{"compound": "tetragonal CoPt2", "space_group": "I4/mmm, No. 139", "system": "(1 1 0) slab, thickness t = 7.6 Å", "method": "HSE06 hybrid DFT", "net magnetic moment μ [μB/atom]": 1.0}